DFT results

With DFT-PBEsol, we obtain for InTiO2 (C2/m) a K_0 of 130 GPa.

With rVV10, we obtain for Ni3GaTe2 (P63/mmc) a K_0 of 55 GPa.

Calculations on Rh4Pt5Zn (P4/mmm) with DFT-PBEsol yield a K_0 of 270 GPa.

With MACE-MPA-0 (machine-learned potential), we obtain for Ta2WMn (Pmma) a K_0 of 291 GPa.